Co (#194), tantalum on the cobalt site at the prism-plane a-type edge dislocation, Burgers vector b = 1/3⟨11-20⟩, dislocation line ∥ [0001], glide plane (11̄00), defect spacing along the line 8.2 Å / RPBE / dNN(Ta) at the dislocation core 2.52 angstrom / Löwdin atomic charge of Ta at the dislocation core -0.10 e / Hirshfeld-projected atomic moment of tantalum at the dislocation core 0.58 Bohr magnetons / distance from the dislocation core center to the most stable site 1.4 angstrom / excess Voronoi cell volume at its preferred segregation site in the solute-free core 18.3 %